Calculated properties

orthorhombic Sr2Si in Pnma, no. 62 by GLLB-SC => calculated difference between the direct and fundamental band gaps (GLLB-SC) 0.00 eV
Pr2SnSi2S8 in Cc, no. 9 by DFT-r2SCAN => G 15 GPa, Young's modulus 40 GPa
NaNbS6 in Cc by HSE06, with r2SCAN's spin-orbit correction => calculated cell absorber E_g 2.47 eV
LiAlTiO4 in P4322, no. 95 by DFT-r2SCAN => crystal density 3.55 g/cm³, decomposition energy ΔE_d (compound minus competing phases) 34 meV atom⁻¹, energy of cohesion 6.13 eV per atom
(116) MgAu7Al2 surface in I4/mmm, no. 139 by DFT-r2SCAN => γ_surf 0.92 J/m²
Sr3Cu2O5 in Immm, no. 71, without spin polarization by DFT-r2SCAN => bulk modulus B_0 113 GPa
CaMn2Ge2 in I4/mmm, no. 139 by r2SCAN+DMFT at 600 K with a fixed double counting, paramagnetic => DMFT spectral gap in the paramagnetic state 0.0 eV, largest equal-time local moment along one axis in DMFT 3.34 μ_B, maximum persistent local magnetic moment along one axis in the paramagnetic state (DMFT) 3.05 μ_B
Sr2GdCu3O7 in Pmmm, no. 47 by r2SCAN+U => crystal density 6.41 g/cm³, decomposition energy ΔE_d (compound minus competing phases) 34 meV atom⁻¹, total density of states (TDOS) at E_F 0.18 per eV per atom